Calculated properties

At the hybrid DFT (HSE06) level, monoclinic BaAs$_{2}$O$_{6}$ (C2/c, #15) (+1.5% uniaxial strain along [001], other dimensions held) shows a ⟨d$_{NN}$⟩ of 1.849 Å, a shortest O nearest-neighbour distance of 1.653 Å and a maximum first-shell bond length around oxygen of 1.886 Å.
According to DFT (r2SCAN), hexagonal HfMoN$_{2}$ (P$\bar{6}$m2, #187) (-2.25% biaxial strain in the (10-10) plane, other dimensions held) has a ⟨d$_{NN}$⟩ of 2.157 Å, a shortest N nearest-neighbour distance of 2.111 Å and a maximum first-shell bond length around nitrogen of 2.311 Å.
According to DFT-LDA, tetragonal MgSnF$_{6}$ (P4/mmm, #123) (P4/mmm order with 67% unlike pairs) has a calculated electronic band gap of 2.5 eV.
According to r2SCAN+D3(BJ), monoclinic C$_{6}$H$_{2}$F$_{4}$O$_{2}$ (P2$_{1}$/c, #14) (at 1 GPa) has an atomic volume of 10 A^3/atom.